DFT results

- CaAuBi2 (space group P4/nmm): r²SCAN+rVV10 width of hyperbolic range 0.00 eV, mean interband ε2 from 800 to 2500 nm 48
- C₄H₄O₄Pb (space group No. 14): r²SCAN shifted to the HSE06 gap+SOC refractive index at 589 nm (at 29° from c) 1.83, refractive index at 589 nm (along b) 1.83, refractive index at 589 nm (at 45° from a) 1.91
- TaNb₂Sn (space group No. 131): r²SCAN energy of formation -0.18 eV per atom
- LiCuPu₂O₈ (space group No. 65): r²SCAN+U energy of formation -2.10 eV per atom
- Y₆Sn₂SbTe₃ (space group No. 12): r²SCAN+rVV10 bulk modulus 61 GPa
- Gd₁₁Y₅O₂₄ (space group No. 5): HSE computed band gap 5.29 eV
- PdPtCu₄ (space group No. 216): r²SCAN interband ε2 (0.5 eV) 32, interband ε2 (0.75 eV) 9.5, interband ε2 (1 eV) 15, interband ε2 (1.25 eV) 24, interband ε2 (1.5 eV) 30, interband ε2 (2 eV) 25
- Sr₅(BO₃)₃Cl (space group No. 20): r²SCAN bulk modulus 80 GPa
- K₈CmO₆ (space group No. 148): r²SCAN energy above hull 71 meV/atom, cohesive energy 3.39 eV/atom, density 3.89 g/cm³, net moment 6 μB per formula unit, formation energy with spin-orbit coupling -1.558 eV/atom
- SrCu2Si2 (space group I4/mmm): r²SCAN nearest neighbours (Cu–Si) 2.43 Å, nearest neighbours (Sr–Si) 3.20 Å
- Cr₂P (space group No. 189): r²SCAN bulk modulus 108 GPa
- Au₆InSb (space group No. 139): r²SCAN computed band gap 0.00 eV
- K2Ce2MgSe6 (space group C2/m): r²SCAN+rVV10 shifted to the HSE06 gap refractive index at 589 nm (perpendicular to the ab plane) 2.46, refractive index at 589 nm (along b) 3.18, refractive index at 589 nm (along a) 3.21
- TaNiRhPt (space group No. 119): r²SCAN resistivity times mean free path along worst axis 12.6 ×10⁻¹⁶ Ω m²
- Rb₂CdI₂Cl₂ (space group No. 40): r²SCAN+rVV10 electron mass (along a) 0.43 m_e, electron mass (along c) 0.47 m_e, electron mass (along b) 0.58 m_e
- Sr₄In₃Sn (space group No. 25): r²SCAN nearest neighbours (In–In) 2.99 Å, nearest neighbours (In–Sn) 3.00 Å, nearest neighbours (Sr–In) 3.48 Å, nearest neighbours (Sr–Sn) 3.48 Å
- ScIr₂B₂ (space group No. 139): r²SCAN electrons per atom (filled shells, Sc 3d) 1.7, band centre from the Fermi level (filled shells, Sc 3d) -2.98 eV, electrons per atom (filled shells, Ir 5d) 7.9, band centre from the Fermi level (filled shells, Ir 5d) -3.79 eV, electrons per atom (filled shells, B 2p) 2.6, band centre from the Fermi level (filled shells, B 2p) -4.47 eV
- CsAlSnF₆ (space group No. 8): r²SCAN energy of formation -3.21 eV per atom
- Th₃AsN₃ (space group No. 148): r²SCAN mean electron mass 0.44 electron masses
- CsNp₂F₇ (space group No. 38): r²SCAN+U volume 20.9 Å³ per atom
- Sr₂MgGa₄Sn₃ (space group No. 115): r²SCAN states at the Fermi level per eV per atom of its element (Sr 4d) 0.23, states at the Fermi level per eV per atom of its element (Ga 4s) 0.095, states at the Fermi level per eV per atom of its element (Ga 4p) 0.30, states at the Fermi level per eV per atom of its element (Sn 5s) 0.081, states at the Fermi level per eV per atom of its element (Sn 5p) 0.17
- C6H5IN2O2 (space group P-1): r²SCAN+rVV10 bulk modulus 15 GPa
- Mg₄Pd₂Ga₅ (space group No. 10): r²SCAN absorption of a small sphere in water (400 to 700 nm) 11 μm²/μm³, absorption of a small sphere in water (700 to 1350 nm) 1.9 μm²/μm³
- KSrBP2O8 (space group Cc): r²SCAN computed least direct gap 6.17 eV